DFT results

Within G₀W₀@HSE06, (NH4)2Rb3Al4TaF22 (space group #1) (start: HSE06) is found to have a lowest direct HSE06+G0W0 bandgap of 10.32 eV and a smallest vertical gap relative to the band gap E_g, both from HSE06-based G₀W₀ of 0.00 eV. ScWGe2 (space group Pnma) was studied in r²SCAN, where its theoretical density equals 8.97 g/cm3, its formation energy ΔE_cp relative to the most competing phases equals 47 meV per atom, its cohesive energy E_c equals 5.34 eV per atom and its DOS(E_F) equals 0.34 per eV per atom. Within r²SCAN, the (112) surface of MgMnN2 (space group I-42d) is found to have a specific surface energy of 1.3 J/m^2. Within r²SCAN, SrLa2NiTe5 (space group Pmmm) is found to have a theoretical density of 4.63 g/cm3, a formation energy ΔE_cp relative to the most competing phases of 165 meV per atom and a cohesive energy E_c of 4.23 eV per atom. Ga2Ge3N4 (space group P1) was studied in r²SCAN, where its net magnetization equals 0.0 μ_B/atom. Cs5Ca10Br2Cl2F21 (space group #12) was studied in r²SCAN, where its computed band-gap energy equals 5.0 eV. Sr2AlGeRu2O10 (space group #13) was studied in r²SCAN, where its maximal altermagnetic spin-splitting energy equals 0.21 eV, its average altermagnetic spin splitting equals 0.059 eV and its E(lowest non-altermagnetic order) − E(lowest altermagnetic order) equals 14.3 meV per magnetic atom. Within r²SCAN+rVV10, the calcium platinum mercury arsenide Ca2PtHgAs2 (space group #59) is found to have a theoretical density of 7.66 g/cm3, a cohesive energy E_c of 3.85 eV per atom and a DOS(E_F) of 0.029 per eV per atom.